First-principles data

At the HSE06 level, CdZn2Ga2O6 [R3m] (on the lattice of CdZn2In2O6) shows a calculated smallest direct gap of 1.772 eV.

At the PBE level, Sn₂CSi [R3m] shows a lattice constant a of 3.921 Å, a lattice constant c of 19.70 Å, a density of 5.270 g/cm³, a mean distance to the nearest neighbour of 2.172 Å, a shortest distance from Si to its first shell of neighbours of 1.897 Å and a longest distance from Si to its first shell of neighbours of 1.897 Å.